Computed values

Crystal & Case & Method & Remark & Ti Bader charge [e] & Total ligand charge by Bader partitioning [e] & Outward movement of the Ti atom [Å] & Shortest bond length between the Ti atom and the surface [Å] & Remaining surface coordination of the Ti atom, ligands excluded \\
\hline
clean TiO2(110) (rutile) & top Ti atom (originally bonded to 5 O) carrying 2 HCOO (the surface has 2 H on its O atoms), 1.15 nm² cell & r²SCAN+rVV10 & a state may be metastable; sensitive to the slab's thickness & 2.35 & -1.31 & 0.66 & 1.91 & 5 \\